{"compound": "β-phase Ga₂O₃ (C2/m) doped on Ga sites to Ti/(Ti + Ga) = 1.67 at.% (6.3×10²⁰ Ti atoms/cm³)", "system": "periodic array of neutral dopants, site beside 6 O, at the undoped r2SCAN lattice, no spin-orbit coupling", "method": "r²SCAN", "remark": "not checked against measurements; dopant states pin the Fermi level, so the carrier count is an estimate", "Ti character of the CBM [%]": 0.6, "conduction band edge spin splitting (minority minus majority) [eV]": 0.006}